Calculated properties

MnNi4 in I4/m by DFT-r2SCAN => volumetric mass density 8.66 g/cm3, energy above the convex hull of competing phases 54 meV atom⁻¹, atomization energy per atom 4.48 eV/atom, density of states at the Fermi level 0.73 per eV per atom
LaRuSi in P4/nmm by r2SCAN+rVV10 => volumetric mass density 6.98 g/cm3, energy above the convex hull of competing phases -29 meV atom⁻¹, atomization energy per atom 6.08 eV/atom, density of states at the Fermi level 0.73 per eV per atom
Hf4NiGa in P4/mcc by DFT-PBEsol => volumetric mass density 12.77 g/cm3, energy above the convex hull of competing phases 20 meV atom⁻¹, density of states at the Fermi level 1.19 per eV per atom
B6Nb4Ta in Cmmm by DFT-r2SCAN => volumetric mass density 8.65 g/cm3, energy above the convex hull of competing phases 14 meV atom⁻¹, atomization energy per atom 7.25 eV/atom, density of states at the Fermi level 0.26 per eV per atom